Compound & Symmetry & Theory & Mean distance from Ga to its 3 nearest neighbours [Å] & Mean distance from Al to its 3 nearest neighbours [Å] \\
\hline
AlGaO2 & Cc & DFT-r2SCAN & 1.936 & 1.777 \\